Q: What does SevenNet-l3i5 (machine-learned potential) give for neutral Te(Hg) in Hg2STe [I-42d, no. 122] (32-atom cell, μi = μi(pure element))?
A: The formation energy is 0.69 eV.

Task: estimate the HSE06 result for neutral Al(Cu) (site 2 of 3) in Al2Cu3Ti5 [P3m1, no. 156] (40-atom cell, μi = μi(pure element)) (remark: doubtful: it includes the strain energy of another functional's geometry).
Answer: formation energy -0.73 eV

Task: estimate the r²SCAN result for neutral Va(Cu) in AlInCu2Pt2Ti2 [P-4m2, no. 115] (32-atom cell, μi = μi(pure element)).
Answer: formation energy 0.03 eV

Task: estimate the r²SCAN result for a neutral Zn vacancy in Zn2BiSbO6 [R-3] (40-atom cell, from the pure elements).
Answer: formation energy 4.86 eV

Q: What does PBEsol give for neutral Va(Sc) (site 1 of 3) in Sc4TeSe3 [Pmmm, no. 47] (32-atom cell, μi = μi(pure element))?
A: The formation energy is 0.31 eV.

Task: estimate the BEEF-vdW result for neutral Li(i) in OsFrF6 [R-3, no. 148] (24-atom cell, μi = μi(pure element)) (remark: doubtful: it includes the strain energy of another functional's geometry).
Answer: formation energy -2.79 eV

Q: What does PBEsol give for a neutral As-on-In antisite (site 4 of 4) in In6PAs5 [R3] (48-atom cell, from the pure elements)?
A: The formation energy is 1.55 eV.

Task: estimate the HSE06 result for neutral H(i) in LaLuO2 [R-3m, no. 166] (28-atom cell, μi = μi(pure element)) (remark: doubtful: it includes the strain energy of another functional's geometry).
Answer: formation energy 0.06 eV

Task: estimate the HSE06 result for neutral Va(Ta) in PtTa [P4/nmm, no. 129] (32-atom cell, Pt-rich growth conditions) (remark: doubtful: it includes the strain energy of another functional's geometry).
Answer: formation energy 2.80 eV

Task: estimate the PBEsol result for neutral Sb(In) in AlInPSb [Pmc21, no. 26] (32-atom cell, μi = μi(pure element)).
Answer: formation energy 1.41 eV

Q: What does HSE06 give for neutral Va(Zr) in a sheet of ZrCl (36-atom cell, Zr-rich growth conditions) (remark: doubtful: it includes the strain energy of another functional's geometry)?
A: The formation energy is 2.66 eV.

Task: estimate the PBEsol+D3(BJ) result for neutral Va(In) in Al3InP3As [R3m, no. 160] (32-atom cell, μi = μi(pure element)) (remark: doubtful: it includes the strain energy of another functional's geometry).
Answer: formation energy 4.16 eV

Task: estimate the optPBE-vdW result for neutral In(i) in Ga2In2BAs5 [Cm, no. 8] (50-atom cell, μi = μi(pure element)) (remark: doubtful: it includes the strain energy of another functional's geometry).
Answer: formation energy 2.18 eV

Q: What does r2SCAN+rVV10 give for neutral Va(Sb) in Al4As3Sb [Amm2, no. 38] (48-atom cell, μi = μi(pure element))?
A: The formation energy is 3.23 eV.

Q: What does PBEsol give for neutral Cu(i) in ScSr2O3Cl [P4/nmm, no. 129] (28-atom cell, μi = μi(pure element))?
A: The formation energy is 4.04 eV.

Q: What does LDA give for neutral Va(Te) (site 3 of 4) in Cd3MgSe2Te2 [P3m1, no. 156] (48-atom cell, μi = μi(pure element)) (remark: doubtful: it includes the strain energy of another functional's geometry)?
A: The formation energy is 3.75 eV.

Task: estimate the MACE-MPA-0 (machine-learned potential) result for neutral Zn(La) in Zn4LaMg8 [I4/mmm, no. 139] (52-atom cell, μi = μi(pure element)).
Answer: formation energy 2.18 eV

Q: What does SevenNet-l3i5 (machine-learned potential) give for neutral Al(i) in AlPt4La2Si3 [C222, no. 21] (30-atom cell, μi = μi(pure element))?
A: The formation energy is 1.70 eV.

Q: What does optB88-vdW give for neutral Ir(Si) (next to 8 Ru) in IrRu7Si8 [Fmmm, no. 69] (32-atom cell, μi = μi(pure element)) (remark: doubtful: it includes the strain energy of another functional's geometry)?
A: The formation energy is 2.55 eV.

Q: What does MS1 give for neutral Se(Mn) (7-fold site) in MnSe [R-3m, no. 166] (24-atom cell, Se-rich growth conditions) (remark: not the ground state; doubtful: it includes the strain energy of another functional's geometry)?
A: The formation energy is 1.70 eV.

Task: estimate the HSE06 result for neutral Ga(Sb) (site 1 of 2) in Ga8As5Sb3 [P-4, no. 81] (32-atom cell, μi = μi(pure element)) (remark: doubtful: it includes the strain energy of another functional's geometry).
Answer: formation energy 1.89 eV

Task: estimate the r²SCAN result for a neutral Ca vacancy in CaPtAuAl2 [P4/nmm] (30-atom cell, from the pure elements).
Answer: formation energy 3.26 eV

Q: What does MS1 give for neutral Va(O) (site 2 of 3) in PtBaAs2O8 [C2/m, no. 12] (36-atom cell, μi = μi(pure element)) (remark: doubtful: it includes the strain energy of another functional's geometry)?
A: The formation energy is 1.83 eV.

Q: What does PET-MAD-S 1.6 (machine-learned potential) give for neutral Va(Zr) in PdZr3Hf3Sb2 [P31m, no. 157] (27-atom cell, μi = μi(pure element))?
A: The formation energy is 2.95 eV.

Q: What does LDA give for neutral Va(Se) in Hg3CdSeTe3 [Amm2, no. 38] (32-atom cell, μi = μi(pure element)) (remark: doubtful: it includes the strain energy of another functional's geometry)?
A: The formation energy is 3.04 eV.

Task: estimate the MACE-MPA-0 (machine-learned potential) result for a neutral Si vacancy (next to 7 Nb, 1 Pt and 1 Si) in Nb2PtSi2 [C2/m] (30-atom cell, from the pure elements).
Answer: formation energy 1.60 eV

Q: What does r2SCAN+D3(BJ)-ATM give for a neutral Ti vacancy (14-fold site) in Ti5Ge3 [Fmmm] (32-atom cell, Ti-rich)?
A: The formation energy is 2.49 eV.

Q: What does r2SCAN+SOC give for a neutral C interstitial in AuAl [P4/nmm] (32-atom cell, Al-rich) (remark: doubtful: it includes the strain energy of another functional's geometry)?
A: The formation energy is 2.49 eV.

Task: estimate the r2SCAN+rVV10 result for neutral Va(Ge) (6-fold site) in ZnCdGeO4 [Cm, no. 8] (28-atom cell, μi = μi(pure element)).
Answer: formation energy 10.57 eV

Task: estimate the LDA result for neutral S(Se) in W2SSeTe2 [P3m1, no. 156] (24-atom cell, μi = μi(pure element)) (remark: doubtful: it includes the strain energy of another functional's geometry).
Answer: formation energy -0.69 eV

Task: estimate the r2SCAN+rVV10 result for neutral Ta(Mo) in MoTaS3Se [P-3m1, no. 164] (36-atom cell, μi = μi(pure element)).
Answer: formation energy -0.86 eV

Q: What does PBEsol give for neutral Va(Ge) (9-fold site) in PdSr2Ge2 [C2/m, no. 12] (30-atom cell, μi = μi(pure element))?
A: The formation energy is 1.54 eV.